CuIn₂PS₂ (I4̄m2, #119); HSE06; theoretical minimum direct band gap 1.04 eV; theoretical energy gap including spin-orbit interaction 1.04 eV; density 4.69 g cm⁻³; decomposition energy (negative if stable) 15 meV/atom
La₃ZnN (Pnma, #62); phonons alone in r2SCAN, at 300 K; electronic mean free path ℓ at T = 300 K 4.3 nm; ρ_ph(300 K) 159.90 μΩ cm